Computed values

Compound & Theory & Remark & Result \\
\hline
gas-phase reaction ZrCp(OMe)3 → ZrCp(OMe)2 + OMe & PBE0-D3(BJ) & not checked against measurements & BDE_298 422.9 kJ/mol; reaction entropy ΔS$_r$ (298 K, 1 bar) 181 J/(mol K) \\
gas-phase reaction GaMe(NMe2)2 → Ga(NMe2)2 + Me & ωB97M-V//PBE0-D3(BJ) & not checked against measurements & BDE_298 324.6 kJ/mol; Gibbs energy change on reaction at 298 K and 1 bar 279 kJ/mol; Gibbs energy change on reaction at 500 K and 1 bar 247 kJ/mol; Gibbs energy change on reaction at 700 K and 1 bar 216 kJ/mol \\
the gas-phase reaction Zr(NHMe)4 → Zr(NHMe)3 + NHMe & PBE0-D3(BJ) & not checked against measurements & BDE_298 364.4 kJ/mol; reaction entropy ΔS$_r$ (298 K, 1 bar) 172 J/(mol K) \\
gas-phase reaction BMe2(OCH2CF3) → BMe2 + OCH2CF3 & CCSD(T)//PBE0-D3(BJ) & not checked against measurements & BDE_298 582.2 kJ/mol \\